structurally rearranged amorphous SiO2 carrying free OH groups after adsorbing 2.8 HF molecules per square nanometer (1.45 nm² cell) was studied in r²SCAN+rVV10 (remark: a rebuilt layer, which a real surface needn't reach; from a provisional projection; one patch of a glass that a learned potential made), where its mean ICOHP of the intact back bonds to O before the modification (lifted surface Si bonded to 1 F of the added atoms) equals -8.88 eV and its mean ICOHP of the intact back bonds to O after the modification (lifted surface Si bonded to 1 F of the added atoms) equals -9.00 eV.
the dissociation step *Al(CH2CHCH2)(CH3) → *Al(CH2CHCH2) + *CH3 on the (110) facet of NiAl terminated by both Al and Ni was studied in RPBE//rev-vdW-DF2, where its activation barrier from the adsorbed reactant equals 0.68 eV.
the gas-phase dissociative electron attachment e⁻ + Rh(hfac)(CO)2 → Rh(CO)2 + hfac⁻ (hfac: hexafluoroacetylacetonato) was studied in r²SCAN-D4//ωB97X-D3(BJ) (remark: not checked against measurements), where its thermochemical threshold energy at 0 K equals 0.47 eV.
Within r²SCAN+rVV10, the reaction O-H* + Hf(OtBu)4 → O-Hf(OtBu)3* + tBuOH (Hf(OtBu)4 = tetrakis(tert-butoxo)hafnium) at a full inhibitor layer of (dimethylamino)trimethylsilane (bound by SiMe3(NMe2) + H* → SiC3H9* + C2H7N; 2.5 per nm²), less one molecule per cell, on amorphous HfO2 with 6.7 OH per nm² (1.19 nm² cell) (remark: not checked against measurements; one patch of a glass that a learned potential made) is found to have a transition-state energy (relative to the separated reactants) of 0.26 eV, a shift of the transition-state energy by the inhibitor (inhibited less uninhibited surface, each at its best site) of 2.34 eV, a reaction energy (from the separated reactants to the adsorbed products) of 0.02 eV and a reaction energy (from the separated reactants to the separated products) of -0.33 eV.